First-principles data

Task: estimate the r2SCAN+rVV10 result for Ba-doped tetragonal (P42/nmc) HfO2 with Ba on 3.12% of cation sites and compensating vacancies on 1.56% of O sites (clamped to the polar phase's (001) plane at +2% biaxial strain, in its own lowest orientation, one quasi-random Hf31BaO63 cell) (remark: the tetragonal cell is distorted, and is tetragonal only on average).
Answer: effective coordination number around Ba 7.8, mean bond length at Ba sites 2.645 Å, effective coordination number around Hf 6.2, mean bond length at Hf sites 2.124 Å, effective coordination number around O 3.1 and mean bond length at O sites 2.129 Å